DFT results

compound  case  method  remark  log10(sr) at 300 °C, with sr the reactive sticking coefficient without blocking by the layer
reaction Mo(CH2CHCH2)Cp(CO)2* → Mo(CH2CCH2)Cp(CO)2* + H* on Mo(321) precovered with 6.6 CO per nm²  simulation cell of 1.67 nm² in the surface plane  harmonic transition-state theory on optB88-vdW//rev-vdW-DF2  the same calculation in rev-vdW-DF2 missed its lab check on clean surfaces' barriers; the barrier may be far too high, as the path may not begin at the reactant's lowest pose; any barrier to entering the layer is left out; may be too fast, as any rise to the separated fragments isn't counted  0.0
dissociation of adsorbed BH3 into adsorbed BH2 and H on Cl-precovered Ir(111) (7.8 Cl atoms per nm²)  simulation cell of 1.03 nm² in the surface plane  harmonic transition-state theory on rev-vdW-DF2  this method missed its lab check on clean surfaces' barriers; the search may have missed a lower arrangement of the layer; any barrier to entering the layer is left out; the saddle is mainly another motion than the bond's breaking; further bonds break past the saddle  0.0
reaction Ru(cymene)(tmm)* → Ru(CH2C(CH)CH2)(cymene)* + H* on Ru(0001) precovered with 7.5 CO per nm²  1.59 nm² cell, cymene: p-cymene, tmm: trimethylenemethane  harmonic transition-state theory on RPBE//rev-vdW-DF2  a lower path may have been missed; any barrier to entering the layer is left out; may be too fast, as any rise to the separated fragments isn't counted  -22.9